| Crystal | Symmetry | System | Theory | Remark | Result |
|---|---|---|---|---|---|
| C | Fd3̄m | Mnᵢ defect, ground-state configuration along the migration path | DFT-PBEsol | the same calculation in r2SCAN missed its lab check | min eig(P_ij), elastic dipole tensor, q = +1, E_F − E_VBM = 0 (positive for expansion) 27.8 eV; middle eigenvalue of the elastic dipole tensor, charge state +1, E_F at the valence band maximum (positive for lattice expansion) 50.6 eV; largest eigenvalue of the defect force-dipole tensor at charge +1, with the Fermi level at the valence band edge (positive when the defect expands the lattice) 50.6 eV |
| SnLa | Cmcm | crystal structure from r2SCAN, cell edges c, a, b in order of increasing length | PBEsol + Boltzmann transport with a constant relaxation time | the same calculation in r2SCAN missed its lab check on Hall coefficients for a constant mean free path; so anisotropic that a polycrystal's value can lie far from the mean | ordinary R_H at 295 K (H ∥ a, low-field limit, negative if electron-like) 0.860 ×10⁻¹⁰ m³/C; ordinary Hall coefficient for B ∥ b and ω_cτ ≪ 1 at 295 K (R_H < 0 for electrons) 10.4 ×10⁻¹⁰ m³/C; weak-field ordinary Hall constant at 295 K for a c-axis field (positive if hole-like) 4.48 ×10⁻¹⁰ m³/C; ordinary R_H at 295 K (low-field limit, directional average, negative if electron-like) 5.24 ×10⁻¹⁰ m³/C |
| clean TiN (100) facet | - | tricarbonyl(trimethylenemethane)ruthenium adsorbed on a full inhibitor layer of ethanol (bound by EtOH → C2H5O* + ½ H2; 6.7 per nm²), 1.78 nm² supercell | r2SCAN+rVV10 | not checked against measurements; its electronic state is in doubt | molecular adsorption energy (negative if bound) -0.41 eV |
| polar orthorhombic (Pca21) ZrO2 with Si on 3.12% of the cation sites and uncompensated vacancies on 3.12% of the O sites | - | stress-free, one quasi-random Zr31SiO62 cell, uniform polarization reversal through the tetragonal structure | DFT (LDA) | not checked against measurements | ferroelectric switching barrier 33.2 meV per formula unit; energy of the switched state referenced to the as-built state, dopants staying on the same sites 17.9 meV per formula unit; ferroelectric polarization P_s along c, half of the total reversal 2P_s 53.2 μC/cm² |
| the aqueous cleavage of the B-O bond of B(OH)2-OSi(OH)3 (a cluster model of borosilicate glass) by acetic acid | - | 3 further explicit waters, etchant at 1 mol/L, associative path | r2SCAN-D4/SMD//B3LYP-D4 | this method missed its lab check | free energy of activation ΔG_act (25 °C, max. rise from reactants or any prior minimum) 57.7 kJ/mol; log10 of the Eyring rate constant per bond (s⁻¹) at 25 °C and 1 M etchant 2.7 |
| a-In–Ga–Zn–O with cation ratio In:Ga:Zn = 4:1:1 | - | O atom (neighbours Ga at 1.82 Å (which has 4 O), In at 2.06 Å (4 O), In at 2.08 Å (6 O)), pristine structure from quench run 2, 1 eV line broadening, absolute energy scale set by the measured peak of ZnO | LAK with a full core hole on r2SCAN geometries | such values missed their lab check; a learned potential made the glass | O K-edge onset energy (σ = 0.25 Mb) 532.18 eV; centre of gravity of the oxygen K-edge X-ray absorption spectrum over 528–548 eV 538.56 eV; oxygen K-edge absorption peak energy (1st of 3 peaks) 534.5 eV; energy of the 2nd of 3 maxima in the oxygen K-edge X-ray absorption spectrum 536.4 eV; oxygen K-edge NEXAFS peak position (3rd peak out of 3) 544.7 eV |
| gas-phase reaction ZnI2 + HF → ZnFI + HI | - | - | CCSD(T)//PBE0-D3(BJ) | not checked against measurements; the saddle lies below the separated products; the barrier from the reactants' complex may be much higher | single-step enthalpy barrier at 298 K from separated reactants 62.9 kJ/mol |
| clean silicon(001)-2×1 with its top two layers of germanium | - | reaction SiHCl3(g) → SiHCl2* + Cl* (dissociative adsorption; the two halves go to the two atoms of one dimer) at whichever two nearby dimer atoms give the lowest path (bare Ge and bare Ge), 2.36 nm² surface cell | r2SCAN+rVV10 | this method missed its lab check on barriers | activation barrier from the adsorbed state 0.41 eV; ΔE‡ measured from the infinitely separated reactants 0.00 eV; energy barrier of the reverse step 1.62 eV; max(E_j − E_i) over all states i and later states j of the reaction path 0.41 eV |